Computed values

Q: What does r2SCAN+rVV10//rev-vdW-DF2 give for the conversion of adsorbed HCOOH and adsorbed fluorine into adsorbed HCOO and adsorbed HF on Ru(0001) (remark: the same calculation in rev-vdW-DF2 missed its lab check; a lower minimum lies just before the saddle; the top lies below the separated reactants or products)?
A: The ΔE‡ from the separately adsorbed reactants is -0.14 eV.

Task: estimate the optB88-vdW//rev-vdW-DF2 result for the reaction CHCCH* + O* → CHCC* + OH* on Mo(321) (remark: the same calculation in rev-vdW-DF2 missed its lab check).
Answer: ΔE‡ from the separately adsorbed reactants 1.43 eV